At the PBEsol level, ordered Hf₀.₂₅Ti₀.₇₅Zn₂ (space group P3m1) shows an electronic DOS in a window of about ±0.4 eV centered on the Fermi energy of 0.707 states/eV per atom, a spin polarization around the Fermi energy of -10.85 % and a maximum local spin moment of 1.066 Bohr magnetons.